DFT results

Q: What does r2SCAN meta-GGA give for the (0001) surface of Ni2Pt2As5 (space group P-6m2) (remark: on (0001), next to As)?
A: The r²SCAN barrier height E_b for dissociative chemisorption of gaseous H2S is 0.31 eV, the r²SCAN barrier height ΔE‡ for dissociating adsorbed H2S is 0.47 eV, the H2S dissociation TS energy (r2SCAN) is 0.31 eV and the DFT-r2SCAN energy of side-by-side H2S dissociation products is -0.47 eV.

Q: What does r2SCAN meta-GGA give for the (001) surface of ZrNi3P3 (space group I4/mmm) (remark: on (001), nearest to P)?
A: The r²SCAN barrier height E_b for dissociative chemisorption of gaseous H2S is 0.07 eV, the r²SCAN barrier height ΔE‡ for dissociating adsorbed H2S is 0.22 eV and the H2S dissociation TS energy (r2SCAN) is 0.07 eV.

Task: estimate the r2SCAN meta-GGA result for the (111) face of Pd5Si2 (space group C2/c, no. 15) (remark: on (111), with the saddle 0.76 eV below the gas).
Answer: r²SCAN barrier height E_b for dissociative chemisorption of gaseous H2S 0.00 eV

Task: estimate the r2SCAN meta-GGA result for the (100) face of Hg2Pt (space group P4/mmm, no. 123) (remark: on (100), with the saddle 0.05 eV below the gas).
Answer: r²SCAN barrier height E_b for dissociative chemisorption of gaseous H2S 0.00 eV